vdW-DF3-opt1 run on rhombohedral Au3NbSeTe3 (space group #160) finished: E_form = -0.21 eV per atom
PBEsol+D3(BJ) run on monoclinic Be3PbSSe2Te (space group #8) finished: E_form = -0.43 eV per atom
DFT-PBEsol run on rhombohedral F2KLi (space group #166) finished: E_form = -2.64 eV per atom
DFT-PBEsol run on monoclinic Cd4SeTe3 (space group #6) finished: E_form = -0.41 eV per atom
DFT (LDA) run on HgSc4Sb4S (space group R3m) (remark: doubtful: it includes the strain energy of another functional's geometry) finished: E_form = -0.39 eV per atom
AM05 run on monoclinic CdKRbSe4Zn2 (space group #8) (remark: doubtful: it includes the strain energy of another functional's geometry) finished: E_form = -0.82 eV per atom
DFT-PBEsol run on hexagonal CuInSc (space group #194) finished: E_form = -0.36 eV per atom
rVV10 run on YHSe2 (space group Pmn21) finished: E_form = -1.15 eV per atom
DFT (LDA) run on rhombohedral InPbSb2 (space group #166) (remark: doubtful: it includes the strain energy of another functional's geometry) finished: E_form = 0.03 eV per atom
DFT-PBEsol run on hexagonal HfTe (space group #186) finished: E_form = -0.20 eV per atom
MS1 run on tetragonal NiPtRu2 (space group #99) finished: E_form = 0.02 eV per atom
rSCAN run on tetragonal Br4Cs2HfI2 (space group #139) finished: E_form = -1.88 eV per atom
hybrid DFT (HSE06) run on rhombohedral C2V3 (space group #167) finished: E_form = -0.64 eV per atom
hybrid DFT (HSE06) run on tetragonal Pt4V (space group #87) finished: E_form = -0.42 eV per atom
optB88-vdW run on orthorhombic CN5V6 (space group #38) (remark: doubtful: it includes the strain energy of another functional's geometry) finished: E_form = -1.05 eV per atom
mBEEF run on SrPd2P4 (space group I4/mmm) (remark: doubtful: it includes the strain energy of another functional's geometry) finished: E_form = -0.68 eV per atom
hybrid DFT (HSE06) run on cubic Cl6CuPdRb2 (space group #225) finished: E_form = -1.18 eV per atom
AM05 run on cubic Cd4Se3Te (space group #221) finished: E_form = -0.39 eV per atom
DFT (r2SCAN) run on PtPdAgAl (space group P4mm) finished: E_form = -0.66 eV per atom
DFT (r2SCAN) run on orthorhombic CoIrRuW (space group #47) finished: E_form = -0.09 eV per atom
rSCAN run on cubic Cu4InY (space group #216) finished: E_form = -0.30 eV per atom
DFT-PBEsol run on cubic AlCu2Pt (space group #216) finished: E_form = -0.45 eV per atom
PBEsol+D3(BJ) run on monoclinic MgSe2Te2Zn3 (space group #5) (remark: doubtful: it includes the strain energy of another functional's geometry) finished: E_form = -0.47 eV per atom
hybrid DFT (HSE06) run on rhombohedral Pb6SiSn3 (space group #160) finished: E_form = 0.25 eV per atom